Computed values

Task: estimate the rev-vdW-DF2 result for SnTa2Te6 [P-1].
Answer: DOS near E_F (about ±0.4 eV) 0.532 states/eV per atom

Task: estimate the DFT-LDA result for Mg2CdSe3(010) surface [Cc] (19.0 Å slab) (remark: doubtful: it includes the strain energy of another functional's geometry).
Answer: specific surface energy 0.55 J m-2